First-principles data

orthorhombic tungsten ditelluride, free-standing 2D crystal, 1L by PBE+D3(BJ) => density of states within about 0.2 eV of the Fermi energy 0.173 states/eV per atom